{"compound": "cubic perovskite CaFeO3", "space_group": "Pm-3m", "method": "LDA (VWN)", "net magnetic moment μ [μB/atom]": 0.7}